{"compound": "gaseous Ir(allyl)(CO)", "system": "name: (allyl)(carbonyl)iridium", "method": "G0W0@ωB97X-D3(BJ)//ωB97X-D3(BJ)", "remark": "not checked against measurements", "ionization energy of occupied level 13, counted from the highest, degenerate levels grouped [eV]": 18.4, "ionization energy of occupied level 14, counted from the highest, degenerate levels grouped [eV]": 19.1, "ionization energy of occupied level 15, counted from the highest, degenerate levels grouped [eV]": 22.1, "ionization energy of occupied level 16, counted from the highest, degenerate levels grouped [eV]": 25.7, "ionization energy of occupied level 17, counted from the highest, degenerate levels grouped [eV]": 33.9}
{"compound": "gaseous TaFCl4", "system": "name: tetrachlorofluorotantalum", "method": "G0W0@ωB97X-D3(BJ)//ωB97X-D3(BJ)", "remark": "not checked against measurements", "ionization energy of occupied level 13, counted from the highest, degenerate levels grouped [eV]": 36.2}
{"compound": "gaseous BCl(OEt)", "system": "name: chloro(ethoxo)boron", "method": "G0W0@ωB97X-D3(BJ)//ωB97X-D3(BJ)", "remark": "not checked against measurements", "ionization energy of occupied level 13, counted from the highest, degenerate levels grouped [eV]": 17.0, "ionization energy of occupied level 14, counted from the highest, degenerate levels grouped [eV]": 18.4, "ionization energy of occupied level 15, counted from the highest, degenerate levels grouped [eV]": 21.5, "ionization energy of occupied level 16, counted from the highest, degenerate levels grouped [eV]": 25.0, "ionization energy of occupied level 17, counted from the highest, degenerate levels grouped [eV]": 25.7, "ionization energy of occupied level 18, counted from the highest, degenerate levels grouped [eV]": 32.5}
{"compound": "gaseous Fe(CO)4(N2)", "system": "name: tetracarbonyl(dinitrogen)iron", "method": "G0W0@ωB97X-D3(BJ)//ωB97X-D3(BJ)", "remark": "not checked against measurements", "ionization energy of occupied level 13, counted from the highest, degenerate levels grouped [eV]": 34.9, "ionization energy of occupied level 14, counted from the highest, degenerate levels grouped [eV]": 35.3}
{"compound": "gaseous NClBr", "system": "name: bromochloronitrogen", "method": "G0W0@ωB97X-D3(BJ)//ωB97X-D3(BJ)", "remark": "not checked against measurements", "ionization energy of occupied level 13, counted from the highest, degenerate levels grouped [eV]": 21.4, "ionization energy of occupied level 14, counted from the highest, degenerate levels grouped [eV]": 22.2, "ionization energy of occupied level 15, counted from the highest, degenerate levels grouped [eV]": 25.8, "ionization energy of occupied level 16, counted from the highest, degenerate levels grouped [eV]": 29.4, "ionization energy of occupied level 17, counted from the highest, degenerate levels grouped [eV]": 30.2}
{"compound": "gaseous Si(nBu)F2", "system": "name: butyldifluorosilicon", "method": "G0W0@ωB97X-D3(BJ)//ωB97X-D3(BJ)", "remark": "not checked against measurements", "ionization energy of occupied level 13, counted from the highest, degenerate levels grouped [eV]": 16.1, "ionization energy of occupied level 14, counted from the highest, degenerate levels grouped [eV]": 16.7, "ionization energy of occupied level 15, counted from the highest, degenerate levels grouped [eV]": 16.9, "ionization energy of occupied level 16, counted from the highest, degenerate levels grouped [eV]": 17.1, "ionization energy of occupied level 17, counted from the highest, degenerate levels grouped [eV]": 17.3, "ionization energy of occupied level 18, counted from the highest, degenerate levels grouped [eV]": 18.8}
{"compound": "gaseous MoF4Cl", "system": "name: chlorotetrafluoromolybdenum", "method": "G0W0@ωB97X-D3(BJ)//ωB97X-D3(BJ)", "remark": "not checked against measurements", "ionization energy of occupied level 13, counted from the highest, degenerate levels grouped [eV]": 17.0, "ionization energy of occupied level 14, counted from the highest, degenerate levels grouped [eV]": 17.4, "ionization energy of occupied level 15, counted from the highest, degenerate levels grouped [eV]": 17.4, "ionization energy of occupied level 16, counted from the highest, degenerate levels grouped [eV]": 17.9, "ionization energy of occupied level 17, counted from the highest, degenerate levels grouped [eV]": 18.0, "ionization energy of occupied level 18, counted from the highest, degenerate levels grouped [eV]": 18.7}
{"compound": "gaseous NiCl2", "system": "name: nickel dichloride", "method": "G0W0@ωB97X-D3(BJ)//ωB97X-D3(BJ)", "remark": "not checked against measurements", "ionization energy of occupied level 13, counted from the highest, degenerate levels grouped [eV]": 25.0, "ionization energy of occupied level 14, counted from the highest, degenerate levels grouped [eV]": 25.2}
{"compound": "gaseous ScCl2(NHtBu)", "system": "name: (tert-butylamido)dichloroscandium", "method": "G0W0@ωB97X-D3(BJ)//ωB97X-D3(BJ)", "remark": "not checked against measurements", "ionization energy of occupied level 13, counted from the highest, degenerate levels grouped [eV]": 15.6, "ionization energy of occupied level 14, counted from the highest, degenerate levels grouped [eV]": 16.3, "ionization energy of occupied level 15, counted from the highest, degenerate levels grouped [eV]": 18.6, "ionization energy of occupied level 16, counted from the highest, degenerate levels grouped [eV]": 22.7, "ionization energy of occupied level 17, counted from the highest, degenerate levels grouped [eV]": 23.8, "ionization energy of occupied level 18, counted from the highest, degenerate levels grouped [eV]": 24.1}
{"compound": "gaseous Ni(MeCp)", "system": "name: (methylcyclopentadienyl)nickel", "method": "G0W0@ωB97X-D3(BJ)//ωB97X-D3(BJ)", "remark": "not checked against measurements", "ionization energy of occupied level 13, counted from the highest, degenerate levels grouped [eV]": 10.4, "ionization energy of occupied level 14, counted from the highest, degenerate levels grouped [eV]": 12.1, "ionization energy of occupied level 15, counted from the highest, degenerate levels grouped [eV]": 12.4, "ionization energy of occupied level 16, counted from the highest, degenerate levels grouped [eV]": 12.6, "ionization energy of occupied level 17, counted from the highest, degenerate levels grouped [eV]": 13.0, "ionization energy of occupied level 18, counted from the highest, degenerate levels grouped [eV]": 13.0}
{"compound": "gaseous InEt2", "system": "name: diethylindium", "method": "G0W0@ωB97X-D3(BJ)//ωB97X-D3(BJ)", "remark": "not checked against measurements", "ionization energy of occupied level 13, counted from the highest, degenerate levels grouped [eV]": 23.7, "ionization energy of occupied level 14, counted from the highest, degenerate levels grouped [eV]": 23.8, "ionization energy of occupied level 15, counted from the highest, degenerate levels grouped [eV]": 24.0}
{"compound": "gaseous Co(CO)2(NO)(N2)", "system": "name: dicarbonyl(dinitrogen)(nitrosyl)cobalt", "method": "G0W0@ωB97X-D3(BJ)//ωB97X-D3(BJ)", "remark": "not checked against measurements; spin-contaminated", "ionization energy of occupied level 13, counted from the highest, degenerate levels grouped [eV]": 16.5, "ionization energy of occupied level 14, counted from the highest, degenerate levels grouped [eV]": 16.5, "ionization energy of occupied level 15, counted from the highest, degenerate levels grouped [eV]": 17.0, "ionization energy of occupied level 16, counted from the highest, degenerate levels grouped [eV]": 17.1, "ionization energy of occupied level 17, counted from the highest, degenerate levels grouped [eV]": 17.3, "ionization energy of occupied level 18, counted from the highest, degenerate levels grouped [eV]": 19.3}
{"compound": "gaseous CrCpF", "system": "name: (cyclopentadienyl)fluorochromium", "method": "G0W0@ωB97X-D3(BJ)//ωB97X-D3(BJ)", "remark": "not checked against measurements", "ionization energy of occupied level 13, counted from the highest, degenerate levels grouped [eV]": 18.0, "ionization energy of occupied level 14, counted from the highest, degenerate levels grouped [eV]": 18.5, "ionization energy of occupied level 15, counted from the highest, degenerate levels grouped [eV]": 23.0, "ionization energy of occupied level 16, counted from the highest, degenerate levels grouped [eV]": 27.4, "ionization energy of occupied level 17, counted from the highest, degenerate levels grouped [eV]": 33.7}